compound, symmetry, case, theory, remark, diagonal element of the isotropic on-site force-constant matrix of Mg [eV/Å²]
zinc-blende InAs, F-43m, "interstitial Mg, charge +2", PBEsol, the host's gap nearly or wholly closes in this functional, 4.9